First-principles data

HSE06 predicts that a S–Sr defect pair (S_O–Sr_Hf) in monoclinic hafnium oxide (charge -1, spin 1/2, on the O site with 3 Hf at a mean 2.08 Å, about C1 symmetry, nucleus: Hf with 7 O at 2.06 to 2.25 Å and 1 S at 2.73 Å, 2.73 Å from the atom with the most spin) (remark: this charge is never the stable one; the isotropic part lacks core polarization) has an isotropic hyperfine coupling constant of ¹⁷⁷Hf of -11.3 MHz and a dipolar ¹⁷⁷Hf hyperfine coupling constant T (A∥ = a_iso + 2T) of 0.32 MHz.